DFT results

Calculations on Ba2Bi intermetallic [I4/mmm] with r2SCAN meta-GGA yield an incompressibility of 23 GPa.
Calculations on Sm2Cu2Tl intermetallic [Cmmm] with r2SCAN meta-GGA yield an incompressibility of 68 GPa.
With r2SCAN+rVV10, we obtain for Sn2Sb2Te5 [P-3m1] an incompressibility of 36 GPa.
With r2SCAN meta-GGA, we obtain for Ba2Ca(BO3)2 [C2/m] an incompressibility of 86 GPa.